DFT results

tetragonal rubidium copper silicide RbCuSi2 (P42/mmc) | r2SCAN (remark: doubtful: two programs disagree under PBEsol) | V/N 41.3 Å³ per atom
tetragonal FeGaAl intermetallic (I4mm), at 8 GPa | PBEsol | V/N 11.9 Å³ per atom
monoclinic C7H8N4Se (P21) | MACE-MPA-0+D3(BJ) (machine-learned potential) | V/N 11.2 Å³ per atom
tetragonal CSi7 (P-4m2), +1.5% uniaxial strain along [110] | MEAM (force field) | V/N 17.7 Å³ per atom
orthorhombic Ta2Ag intermetallic (Fmmm) | MACE-MPA-0 (machine-learned potential) | V/N 18.1 Å³ per atom
orthorhombic La4RhAg3 intermetallic (Pmm2) | r2SCAN | V/N 27.6 Å³ per atom
trigonal Ti2W7 intermetallic (P-3m1) | optPBE-vdW | V/N 16.1 Å³ per atom
monoclinic IrRh5Al8 intermetallic (P2/m), +1.5% biaxial strain in the (001) plane | PET-OMat-S (machine-learned potential) | V/N 15.2 Å³ per atom